First-principles data

compound, symmetry, expt., method, result
Sm5Mg12Ru4Cd3, Cmmm, -, r²SCAN, volume per atom 21.9 Å³/atom
Sc3Mg, Pm-3m, -, PBE, volumetric mass density 2.74 g/cc; formation energy ΔEcp relative to the most competing phases 62 meV atom⁻¹; atomization energy per atom 3.43 eV/atom; Fermi-level density of states 1.63 per eV per atom
beta-Ga2Se3, Cc, "band gap = 1.98 eV (β, 300 K, electrical)", HSE06, calculated Eg^dir 2.15 eV
BOF, Pnma, -, r²SCAN+D4, magnetic moment per atom 0.00 μ_B/atom
Tl5Se2I, I4/mcm, -, DD-r²SCANH with spin-orbit coupling, "bandgap difference (lowest direct − fundamental, DD-r2SCANH) 0.00 eV"
KMnTe2, I-4m2, -, r²SCAN, volumetric mass density 4.31 g/cc; atomization energy per atom 2.89 eV/atom; Fermi-level density of states 0.384 per eV per atom
Mo3S4, Amm2, Mo3S4 (R-3): density = 5.2 g/cm³ (X-ray density from lattice parameters), r²SCAN, volumetric mass density 5.34 g/cc; formation energy ΔEcp relative to the most competing phases 98 meV atom⁻¹; atomization energy per atom 4.84 eV/atom; Fermi-level density of states 0.14 per eV per atom
NaAgS, Cmcm, -, HSEsol, volume per atom 20.7 Å³/atom
Li4PtHgGe2, R3m, -, r²SCAN, formation energy per atom -0.49 eV/atom
NaCu2NbS4, Ama2, -, r²SCAN+rVV10, volumetric mass density 3.41 g/cc; formation energy ΔEcp relative to the most competing phases 34 meV atom⁻¹; atomization energy per atom 4.42 eV/atom
Li2Mn2OTe2, Cmcm, -, r²SCAN, max. atomic moment 3.70 Bohr magnetons; magnetic polarization J 0.00 T; energy advantage of parallel spin alignment over the best alternative arrangement -161 meV per magnetic atom
KCaRu4As4, P4/mmm, -, r²SCAN, volume per atom 19.9 Å³/atom